Computed values

Crystal  Symmetry  Theory  Shear modulus [GPa]  Young's modulus [GPa]  Poisson ratio  Density [g/cm³]  Hydrostatic bulk modulus [GPa]  Universal anisotropy index  observed
CoNi2ZnN  P4/mmm  r2SCAN  92.2  241  0.31  8.19  210  0.44  -
SnAsSe4  C2/m  r²SCAN+rVV10  16.2  41.6  0.28  5.71  23.3  3.8  -
C15 Pd2Sr  -  r2SCAN  34.8  92.6  0.33  8.23  91.0  0.33  density 8.474 g/cm³ (Cu2Mg type (C15))
Zr2Pd2Sn  P4/mbm  r2SCAN  48.2  130  0.35  8.84  142  0.33  -